Computed values

Crystal & Symmetry & System & Functional & Volume [Å³/atom] \\
\hline
Mo2Co & I4/mcm & -1.5% uniaxial strain along [110] & r2SCAN meta-GGA & 13.8 \\